* Ba2CaYCo8O14 (P1): r2SCAN+U elastic constant (C24) 0.1 GPa, elastic constant (C25) -0.2 GPa, elastic constant (C26) -0.9 GPa, elastic constant (C34) -1.3 GPa, elastic constant (C35) 0.6 GPa, elastic constant (C36) 1.2 GPa